protonolysis reaction TiF2I2(g) + HF(g) → TiF3I(g) + HI(g) by transition-state theory with Eckart tunneling on CCSD(T)//ωB97X-D3(BJ) (remark: the same calculation in ωB97M-V missed its lab check on rates; its basis overbinds saddles with such heavy atoms, so the barrier is probably too low) => log10 of the rate constant in cm³ molecule⁻¹ s⁻¹ (100 °C, high-pressure limit) -18.1, log10 of the rate constant in cm³ molecule⁻¹ s⁻¹ (200 °C, high-pressure limit) -17.0, log10 of the rate constant in cm³ molecule⁻¹ s⁻¹ (300 °C, high-pressure limit) -16.3, log10 of the rate constant in cm³ molecule⁻¹ s⁻¹ (400 °C, high-pressure limit) -15.7
protonolysis reaction MoOCl2F2(g) + HF(g) → MoOClF3(g) + HCl(g) by transition-state theory with Eckart tunneling on r²SCAN-D4//ωB97X-D3(BJ) (remark: the same calculation in ωB97M-V missed its lab check on rates) => log10 of the rate constant in cm³ molecule⁻¹ s⁻¹ (100 °C, high-pressure limit) -15.2, log10 of the rate constant in cm³ molecule⁻¹ s⁻¹ (200 °C, high-pressure limit) -14.8, log10 of the rate constant in cm³ molecule⁻¹ s⁻¹ (300 °C, high-pressure limit) -14.5, log10 of the rate constant in cm³ molecule⁻¹ s⁻¹ (400 °C, high-pressure limit) -14.3
gas-phase abstraction Rh(EtCp)(cod) + H → Rh(cyclo[CH2CH2CHCHCH2CHCHCH])(EtCp) + H2, cod: 1,5-cyclooctadiene by transition-state theory with Eckart tunneling on PBE0-D3(BJ)//ωB97X-D3(BJ) (remark: not checked against measurements) => log10 of the rate constant in cm³ molecule⁻¹ s⁻¹ (100 °C, high-pressure limit) -11.1, log10 of the rate constant in cm³ molecule⁻¹ s⁻¹ (200 °C, high-pressure limit) -11.0, log10 of the rate constant in cm³ molecule⁻¹ s⁻¹ (300 °C, high-pressure limit) -10.9, log10 of the rate constant in cm³ molecule⁻¹ s⁻¹ (400 °C, high-pressure limit) -10.9
gas-phase ligand-exchange reaction VCl4 + Si2H6 → VHCl3 + SiH3SiH2Cl by transition-state theory with Eckart tunneling on CCSD(T)//ωB97X-D3(BJ) (remark: not checked against measurements; its basis overbinds saddles with such heavy atoms, so the barrier is probably too low) => log10 of the rate constant in cm³ molecule⁻¹ s⁻¹ (100 °C, high-pressure limit) -29.0, log10 of the rate constant in cm³ molecule⁻¹ s⁻¹ (200 °C, high-pressure limit) -25.8, log10 of the rate constant in cm³ molecule⁻¹ s⁻¹ (300 °C, high-pressure limit) -23.7, log10 of the rate constant in cm³ molecule⁻¹ s⁻¹ (400 °C, high-pressure limit) -22.2
the gas-phase reaction Mo(cyclo[CH2CHCHCHCHCHCH])(CO)2 + Si(CH3)(OSiH3)3 → Mo(cyclo[CH2CHCHCHCHCHCH])(Si(OSiH3)3)(CH3)(CO)2, second reactant: a molecular model of a methyl; surface modeled: a low-k organosilicate by transition-state theory with Eckart tunneling on PW6B95-D3(BJ)//ωB97X-D3(BJ) (remark: not checked against measurements) => log10 of the rate constant in cm³ molecule⁻¹ s⁻¹ (100 °C, high-pressure limit) -19.3, log10 of the rate constant in cm³ molecule⁻¹ s⁻¹ (200 °C, high-pressure limit) -19.0, log10 of the rate constant in cm³ molecule⁻¹ s⁻¹ (300 °C, high-pressure limit) -18.7, log10 of the rate constant in cm³ molecule⁻¹ s⁻¹ (400 °C, high-pressure limit) -18.5
gas-phase protolysis Ru(acac)3 + HI → Ru(acac)2I + Hacac, Hacac: acetylacetone (enol), acac: acetylacetonate by transition-state theory with Eckart tunneling on ωB97M-V//ωB97X-D3(BJ) (remark: this method missed its lab check on rates) => log10 of the rate constant in cm³ molecule⁻¹ s⁻¹ (100 °C, high-pressure limit) -22.8, log10 of the rate constant in cm³ molecule⁻¹ s⁻¹ (200 °C, high-pressure limit) -21.0, log10 of the rate constant in cm³ molecule⁻¹ s⁻¹ (300 °C, high-pressure limit) -19.8, log10 of the rate constant in cm³ molecule⁻¹ s⁻¹ (400 °C, high-pressure limit) -19.0
protonolysis reaction SiFI3(g) + HI(g) → SiI4(g) + HF(g) by transition-state theory with Eckart tunneling on PW6B95-D3(BJ)//ωB97X-D3(BJ) (remark: the same calculation in ωB97M-V missed its lab check on rates) => log10 of the rate constant in cm³ molecule⁻¹ s⁻¹ (100 °C, high-pressure limit) -38.5, log10 of the rate constant in cm³ molecule⁻¹ s⁻¹ (200 °C, high-pressure limit) -33.2, log10 of the rate constant in cm³ molecule⁻¹ s⁻¹ (300 °C, high-pressure limit) -29.7, log10 of the rate constant in cm³ molecule⁻¹ s⁻¹ (400 °C, high-pressure limit) -27.3
gas-phase ligand exchange CrO2Cl2 + Al(N(CH3)2)3 → CrO2(N(CH3)2)Cl + Al(N(CH3)2)2Cl by transition-state theory with Eckart tunneling on PBE0-D3(BJ)//ωB97X-D3(BJ) (remark: not checked against measurements; part of the path wasn't followed, so the barrier may be higher; overstated, as the saddle lies below the reactants) => log10 of the rate constant in cm³ molecule⁻¹ s⁻¹ (100 °C, high-pressure limit) -11.2, log10 of the rate constant in cm³ molecule⁻¹ s⁻¹ (200 °C, high-pressure limit) -12.1, log10 of the rate constant in cm³ molecule⁻¹ s⁻¹ (300 °C, high-pressure limit) -12.7, log10 of the rate constant in cm³ molecule⁻¹ s⁻¹ (400 °C, high-pressure limit) -13.1
gas-phase oxidative addition RhCp + HF → RhHCpF by transition-state theory with Eckart tunneling on CCSD(T)//ωB97X-D3(BJ) (remark: the same calculation in ωB97M-V missed its lab check on rates; needs a change of spin, so may be far slower; may be far slower at low pressure; its basis overbinds saddles with such heavy atoms, so the barrier is probably too low) => log10 of the rate constant in cm³ molecule⁻¹ s⁻¹ (100 °C, singlet path, high-pressure limit) -14.2, log10 of the rate constant in cm³ molecule⁻¹ s⁻¹ (200 °C, singlet path, high-pressure limit) -13.9, log10 of the rate constant in cm³ molecule⁻¹ s⁻¹ (300 °C, singlet path, high-pressure limit) -13.6, log10 of the rate constant in cm³ molecule⁻¹ s⁻¹ (400 °C, singlet path, high-pressure limit) -13.4
protonolysis reaction Si(OCH3)4(g) + N2H4(g) → Si(NHNH2)(OCH3)3(g) + CH3OH(g) by transition-state theory with Eckart tunneling on PBE0-D3(BJ)//ωB97X-D3(BJ) (remark: the same calculation in ωB97M-V missed its lab check on rates) => log10 of the rate constant in cm³ molecule⁻¹ s⁻¹ (100 °C, high-pressure limit) -29.1, log10 of the rate constant in cm³ molecule⁻¹ s⁻¹ (200 °C, high-pressure limit) -26.1, log10 of the rate constant in cm³ molecule⁻¹ s⁻¹ (300 °C, high-pressure limit) -24.1, log10 of the rate constant in cm³ molecule⁻¹ s⁻¹ (400 °C, high-pressure limit) -22.6
gas-phase ligand exchange CpMo(CO)2(allyl) + SiH2Cl2 → CpMo(CO)2H + SiHCl2CH2CHCH2 by transition-state theory with Eckart tunneling on r²SCAN-D4//ωB97X-D3(BJ) (remark: not checked against measurements; part of the path wasn't followed, so the barrier may be higher) => log10 of the rate constant in cm³ molecule⁻¹ s⁻¹ (100 °C, high-pressure limit) -36.0, log10 of the rate constant in cm³ molecule⁻¹ s⁻¹ (200 °C, high-pressure limit) -31.7, log10 of the rate constant in cm³ molecule⁻¹ s⁻¹ (300 °C, high-pressure limit) -28.9, log10 of the rate constant in cm³ molecule⁻¹ s⁻¹ (400 °C, high-pressure limit) -26.8
SiH2I2 + CF3 → SiHI2 + CHF3 (abstraction, gas phase) by transition-state theory with Eckart tunneling on PBE0-D3(BJ)//ωB97X-D3(BJ) => log10 of the rate constant in cm³ molecule⁻¹ s⁻¹ (100 °C, high-pressure limit) -13.6, log10 of the rate constant in cm³ molecule⁻¹ s⁻¹ (200 °C, high-pressure limit) -13.6, log10 of the rate constant in cm³ molecule⁻¹ s⁻¹ (300 °C, high-pressure limit) -13.5, log10 of the rate constant in cm³ molecule⁻¹ s⁻¹ (400 °C, high-pressure limit) -13.5
gas-phase abstraction Rh(EtCp)(cod) + OH → Rh(cyclo[C(CH2CH2)CHCHCHCH])(cod) + H2O, cod: 1,5-cyclooctadiene by transition-state theory with Eckart tunneling on ωB97M-V//ωB97X-D3(BJ) (remark: not checked against measurements) => log10 of the rate constant in cm³ molecule⁻¹ s⁻¹ (100 °C, high-pressure limit) -13.1, log10 of the rate constant in cm³ molecule⁻¹ s⁻¹ (200 °C, high-pressure limit) -12.9, log10 of the rate constant in cm³ molecule⁻¹ s⁻¹ (300 °C, high-pressure limit) -12.8, log10 of the rate constant in cm³ molecule⁻¹ s⁻¹ (400 °C, high-pressure limit) -12.7
protonolysis reaction SiCl4(g) + (CH3)2NNH2(g) → SiCl3NHN(CH3)2(g) + HCl(g) by transition-state theory with Eckart tunneling on ωB97M-V//ωB97X-D3(BJ) (remark: this method missed its lab check on rates) => log10 of the rate constant in cm³ molecule⁻¹ s⁻¹ (100 °C, high-pressure limit) -24.5, log10 of the rate constant in cm³ molecule⁻¹ s⁻¹ (200 °C, high-pressure limit) -22.5, log10 of the rate constant in cm³ molecule⁻¹ s⁻¹ (300 °C, high-pressure limit) -21.2, log10 of the rate constant in cm³ molecule⁻¹ s⁻¹ (400 °C, high-pressure limit) -20.3
gas-phase ligand-exchange reaction NbCl5 + GeH4 → NbHCl4 + GeH3Cl by transition-state theory with Eckart tunneling on r²SCAN-D4//ωB97X-D3(BJ) (remark: not checked against measurements) => log10 of the rate constant in cm³ molecule⁻¹ s⁻¹ (100 °C, high-pressure limit) -26.1, log10 of the rate constant in cm³ molecule⁻¹ s⁻¹ (200 °C, high-pressure limit) -23.3, log10 of the rate constant in cm³ molecule⁻¹ s⁻¹ (300 °C, high-pressure limit) -21.5, log10 of the rate constant in cm³ molecule⁻¹ s⁻¹ (400 °C, high-pressure limit) -20.1
protonolysis reaction PtF6(g) + HBr(g) → PtBrF5(g) + HF(g) by transition-state theory with Eckart tunneling on CCSD(T)//ωB97X-D3(BJ) (remark: the same calculation in ωB97M-V missed its lab check on rates; in ωB97M-V at 300 °C it's limited by collisions, so only an upper bound; overstated, as the saddle lies below the reactants; strong spin-orbit coupling is left out; its basis overbinds saddles with such heavy atoms, so the barrier is probably too low) => log10 of the rate constant in cm³ molecule⁻¹ s⁻¹ (100 °C, high-pressure limit) -9.6, log10 of the rate constant in cm³ molecule⁻¹ s⁻¹ (200 °C, high-pressure limit) -9.5, log10 of the rate constant in cm³ molecule⁻¹ s⁻¹ (300 °C, high-pressure limit) -9.5, log10 of the rate constant in cm³ molecule⁻¹ s⁻¹ (400 °C, high-pressure limit) -9.4
gas-phase silylation Ni(tmeda)Cl2 + SiHCl3 → Ni(SiCl3)(tmeda)Cl + HCl, tmeda: tetramethylethylenediamine by transition-state theory with Eckart tunneling on ωB97M-V//ωB97X-D3(BJ) (ωB97X-V for some structures) (remark: not checked against measurements) => log10 of the rate constant in cm³ molecule⁻¹ s⁻¹ (100 °C, high-pressure limit) -33.6, log10 of the rate constant in cm³ molecule⁻¹ s⁻¹ (200 °C, high-pressure limit) -29.8, log10 of the rate constant in cm³ molecule⁻¹ s⁻¹ (300 °C, high-pressure limit) -27.3, log10 of the rate constant in cm³ molecule⁻¹ s⁻¹ (400 °C, high-pressure limit) -25.5
protonolysis reaction NiCl2(g) + HI(g) → NiClI(g) + HCl(g) by transition-state theory with Eckart tunneling on r²SCAN-D4//ωB97X-D3(BJ) (remark: the same calculation in ωB97M-V missed its lab check on rates; overstated, as the saddle lies below the reactants) => log10 of the rate constant in cm³ molecule⁻¹ s⁻¹ (100 °C, high-pressure limit) -9.6, log10 of the rate constant in cm³ molecule⁻¹ s⁻¹ (200 °C, high-pressure limit) -9.5, log10 of the rate constant in cm³ molecule⁻¹ s⁻¹ (300 °C, high-pressure limit) -9.5, log10 of the rate constant in cm³ molecule⁻¹ s⁻¹ (400 °C, high-pressure limit) -9.5
protonolysis reaction ReF6(g) + HCl(g) → ReClF5(g) + HF(g) by transition-state theory with Eckart tunneling on CCSD(T)//ωB97X-D3(BJ) (remark: the same calculation in ωB97M-V missed its lab check on rates; strong spin-orbit coupling is left out; its basis overbinds saddles with such heavy atoms, so the barrier is probably too low) => log10 of the rate constant in cm³ molecule⁻¹ s⁻¹ (100 °C, high-pressure limit) -27.2, log10 of the rate constant in cm³ molecule⁻¹ s⁻¹ (200 °C, high-pressure limit) -24.2, log10 of the rate constant in cm³ molecule⁻¹ s⁻¹ (300 °C, high-pressure limit) -22.3, log10 of the rate constant in cm³ molecule⁻¹ s⁻¹ (400 °C, high-pressure limit) -20.9
protonolysis reaction Nb(CH3)3Cl2(g) + HI(g) → Nb(CH3)3ClI(g) + HCl(g) by transition-state theory with Eckart tunneling on r²SCAN-D4//ωB97X-D3(BJ) (remark: the same calculation in ωB97M-V missed its lab check on rates) => log10 of the rate constant in cm³ molecule⁻¹ s⁻¹ (100 °C, high-pressure limit) -20.9, log10 of the rate constant in cm³ molecule⁻¹ s⁻¹ (200 °C, high-pressure limit) -19.3, log10 of the rate constant in cm³ molecule⁻¹ s⁻¹ (300 °C, high-pressure limit) -18.3, log10 of the rate constant in cm³ molecule⁻¹ s⁻¹ (400 °C, high-pressure limit) -17.5
gas-phase abstraction channel Cu(iPr-amd) + Cl → Cu(CH3CH(CH3)NC(CH2)NCH(CH3)CH3) + HCl, iPr-amd: N,N'-diisopropylacetamidinate by transition-state theory with Eckart tunneling on PW6B95-D3(BJ)//ωB97X-D3(BJ) (remark: not checked against measurements; a lower saddle may exist; the pair may be trapped as a complex) => log10 of the rate constant in cm³ molecule⁻¹ s⁻¹ (100 °C, high-pressure limit) -9.4, log10 of the rate constant in cm³ molecule⁻¹ s⁻¹ (200 °C, high-pressure limit) -9.5, log10 of the rate constant in cm³ molecule⁻¹ s⁻¹ (300 °C, high-pressure limit) -9.7, log10 of the rate constant in cm³ molecule⁻¹ s⁻¹ (400 °C, high-pressure limit) -9.8
HI oxidative addition at Ir(Me-amd)(CO)2 forming IrH(Me-amd)I(CO)2 in the gas phase, Me-amd: N,N'-dimethylacetamidinate by transition-state theory with Eckart tunneling on PBE0-D3(BJ)//ωB97X-D3(BJ) (remark: the same calculation in ωB97M-V missed its lab check on rates; overstated, as the saddle lies below the reactants; may be far slower at low pressure) => log10 of the rate constant in cm³ molecule⁻¹ s⁻¹ (100 °C, high-pressure limit) -12.2, log10 of the rate constant in cm³ molecule⁻¹ s⁻¹ (200 °C, high-pressure limit) -12.6, log10 of the rate constant in cm³ molecule⁻¹ s⁻¹ (300 °C, high-pressure limit) -12.8, log10 of the rate constant in cm³ molecule⁻¹ s⁻¹ (400 °C, high-pressure limit) -12.9
gas-phase reaction Ru(C2H5)Cp(CO)2 + Si(OH)(OSiH3)3 → Ru(C2H5)(OH)(CO)2 + Si(OSiH3)3(cyclo[CHCHCHCHCH]), second reactant: a molecular model of a lone silanol; surface modeled: silica by transition-state theory with Eckart tunneling on PW6B95-D3(BJ)//ωB97X-D3(BJ) (remark: not checked against measurements; another of the model's groups binds in the highest saddle, which may lie too low) => log10 of the rate constant in cm³ molecule⁻¹ s⁻¹ (100 °C, high-pressure limit) -46.8, log10 of the rate constant in cm³ molecule⁻¹ s⁻¹ (200 °C, high-pressure limit) -39.1, log10 of the rate constant in cm³ molecule⁻¹ s⁻¹ (300 °C, high-pressure limit) -35.2, log10 of the rate constant in cm³ molecule⁻¹ s⁻¹ (400 °C, high-pressure limit) -32.6
gas-phase reaction of the N,N'-dimethylacetamidinate complex Rh(Me-amd)(CO)2 with CH3SH to form Rh(CH3S)(CO)2 and N,N'-dimethylacetamidine, HMe-amd: N,N'-dimethylacetamidine, Me-amd: N,N'-dimethylacetamidinate by transition-state theory with Eckart tunneling on PBE0-D3(BJ)//ωB97X-D3(BJ) (remark: the same calculation in ωB97M-V missed its lab check on rates) => log10 of the rate constant in cm³ molecule⁻¹ s⁻¹ (100 °C, high-pressure limit) -17.3, log10 of the rate constant in cm³ molecule⁻¹ s⁻¹ (200 °C, high-pressure limit) -16.8, log10 of the rate constant in cm³ molecule⁻¹ s⁻¹ (300 °C, high-pressure limit) -16.4, log10 of the rate constant in cm³ molecule⁻¹ s⁻¹ (400 °C, high-pressure limit) -16.1
protolytic ligand exchange Al(CH3CH(CH3)O)(CH3)2 + HBr → Al(CH3CH(CH3)O)(CH3)Br + CH4 in the gas phase by transition-state theory with Eckart tunneling on PW6B95-D3(BJ)//ωB97X-D3(BJ) (remark: the same calculation in ωB97M-V missed its lab check on rates) => log10 of the rate constant in cm³ molecule⁻¹ s⁻¹ (100 °C, high-pressure limit) -14.7, log10 of the rate constant in cm³ molecule⁻¹ s⁻¹ (200 °C, high-pressure limit) -14.5, log10 of the rate constant in cm³ molecule⁻¹ s⁻¹ (300 °C, high-pressure limit) -14.3, log10 of the rate constant in cm³ molecule⁻¹ s⁻¹ (400 °C, high-pressure limit) -14.2
WO2Cl2 + GeH3 → WO2Cl + GeH3Cl (abstraction, gas phase) by transition-state theory with Eckart tunneling on r²SCAN-D4//ωB97X-D3(BJ) (remark: not checked against measurements; strong spin-orbit coupling is left out) => log10 of the rate constant in cm³ molecule⁻¹ s⁻¹ (100 °C, high-pressure limit) -16.7, log10 of the rate constant in cm³ molecule⁻¹ s⁻¹ (200 °C, high-pressure limit) -15.9, log10 of the rate constant in cm³ molecule⁻¹ s⁻¹ (300 °C, high-pressure limit) -15.5, log10 of the rate constant in cm³ molecule⁻¹ s⁻¹ (400 °C, high-pressure limit) -15.1
protonolysis reaction WF6(g) + HBr(g) → WBrF5(g) + HF(g) by transition-state theory with Eckart tunneling on CCSD(T)//ωB97X-D3(BJ) (remark: the same calculation in ωB97M-V missed its lab check on rates; part of the path wasn't followed, so the barrier may be higher; its basis overbinds saddles with such heavy atoms, so the barrier is probably too low) => log10 of the rate constant in cm³ molecule⁻¹ s⁻¹ (100 °C, high-pressure limit) -28.5, log10 of the rate constant in cm³ molecule⁻¹ s⁻¹ (200 °C, high-pressure limit) -25.2, log10 of the rate constant in cm³ molecule⁻¹ s⁻¹ (300 °C, high-pressure limit) -23.0, log10 of the rate constant in cm³ molecule⁻¹ s⁻¹ (400 °C, high-pressure limit) -21.4
gas-phase oxidative addition Ir(acac)(cod) + N2H4 → Ir(acac)(NH2)2(cod), acac: acetylacetonate, cod: 1,5-cyclooctadiene by transition-state theory with Eckart tunneling on PBE0-D3(BJ)//ωB97X-D3(BJ) (remark: the same calculation in ωB97M-V missed its lab check on rates; spin-contaminated; may be far slower at low pressure) => log10 of the rate constant in cm³ molecule⁻¹ s⁻¹ (100 °C, high-pressure limit) -39.1, log10 of the rate constant in cm³ molecule⁻¹ s⁻¹ (200 °C, high-pressure limit) -33.9, log10 of the rate constant in cm³ molecule⁻¹ s⁻¹ (300 °C, high-pressure limit) -30.5, log10 of the rate constant in cm³ molecule⁻¹ s⁻¹ (400 °C, high-pressure limit) -28.1
gas-phase protolysis Hf(N(CH3)2)4 + CH3CH(CH3)OH → Hf(CH3CH(CH3)O)(N(CH3)2)3 + HN(CH3)2 by transition-state theory with Eckart tunneling on PBE0-D3(BJ)//ωB97X-D3(BJ) (remark: the same calculation in ωB97M-V missed its lab check on rates; overstated, as the saddle lies below the reactants) => log10 of the rate constant in cm³ molecule⁻¹ s⁻¹ (100 °C, high-pressure limit) -10.3, log10 of the rate constant in cm³ molecule⁻¹ s⁻¹ (200 °C, high-pressure limit) -11.5, log10 of the rate constant in cm³ molecule⁻¹ s⁻¹ (300 °C, high-pressure limit) -12.3, log10 of the rate constant in cm³ molecule⁻¹ s⁻¹ (400 °C, high-pressure limit) -12.9
the gas-phase ligand exchange Ir(Me-amd)(CO)2 + AlCl3 → IrCl(CO)2 + Al(Me-amd)Cl2, Me-amd: N,N'-dimethylacetamidinate by transition-state theory with Eckart tunneling on PBE0-D3(BJ)//ωB97X-D3(BJ) (remark: not checked against measurements; in ωB97M-V at 300 °C it's limited by collisions, so only an upper bound; overstated, as the saddle lies below the reactants; the pair may be trapped as a complex) => log10 of the rate constant in cm³ molecule⁻¹ s⁻¹ (100 °C, high-pressure limit) -9.7, log10 of the rate constant in cm³ molecule⁻¹ s⁻¹ (200 °C, high-pressure limit) -9.6, log10 of the rate constant in cm³ molecule⁻¹ s⁻¹ (300 °C, high-pressure limit) -9.6, log10 of the rate constant in cm³ molecule⁻¹ s⁻¹ (400 °C, high-pressure limit) -9.6
gas-phase abstraction reaction of Br atoms with Ga(CH3)3 to give Ga(CH2)(CH3)2 and HBr by transition-state theory with Eckart tunneling on ωB97M-V//ωB97X-D3(BJ) (remark: the pair may be trapped as a complex) => log10 of the rate constant in cm³ molecule⁻¹ s⁻¹ (100 °C, high-pressure limit) -17.4, log10 of the rate constant in cm³ molecule⁻¹ s⁻¹ (200 °C, high-pressure limit) -15.9, log10 of the rate constant in cm³ molecule⁻¹ s⁻¹ (300 °C, high-pressure limit) -15.0, log10 of the rate constant in cm³ molecule⁻¹ s⁻¹ (400 °C, high-pressure limit) -14.2
protonolysis reaction Mo(NH2)F5(g) + NH3(g) → Mo(NH2)2F4(g) + HF(g) by transition-state theory with Eckart tunneling on CCSD(T)//ωB97X-D3(BJ) (remark: the same calculation in ωB97M-V missed its lab check on rates; its basis overbinds saddles with such heavy atoms, so the barrier is probably too low) => log10 of the rate constant in cm³ molecule⁻¹ s⁻¹ (100 °C, high-pressure limit) -19.3, log10 of the rate constant in cm³ molecule⁻¹ s⁻¹ (200 °C, high-pressure limit) -18.3, log10 of the rate constant in cm³ molecule⁻¹ s⁻¹ (300 °C, high-pressure limit) -17.5, log10 of the rate constant in cm³ molecule⁻¹ s⁻¹ (400 °C, high-pressure limit) -17.0